single Cl-for-O substitution in a low-density model of amorphous InGaZnO4 at 4.75 g/cm³, at an O site originally bonded to Ga at 1.80 Å, Zn at 1.91 Å, Zn at 2.10 Å | DD-PBE0 (remark: a learned potential made the glass; not checked against measurements; one site in one model) | O vacancy filling energy relative to ½Cl2 (q = 0 empty, q = +1 filled, EF at the CBM, negative if exothermic): -1.54 eV | O vacancy filling energy relative to ½Cl2 (q = +2 empty, q = +1 filled, EF at the CBM, negative if exothermic): -4.85 eV